DFT results

crystal	space group	case	method	remark	isotropic ⁴⁷Ti hyperfine coupling a [MHz]	axial ⁴⁷Ti hyperfine coupling b (A∥ = a + 2b) [MHz]
anatase TiO2	I41/amd	Sc on Ti's site, charge 0, spin 1/2, about C2v symmetry, nucleus: Ti with 6 O at 1.83 to 2.09 Å, 2.09 Å from the atom with the most spin, mean of 2 alike	r2SCAN on HSE06 geometries	a lower, rearranged state exists; in a test radical the isotropic part was over 25% off the all-electron value	4.34	-0.21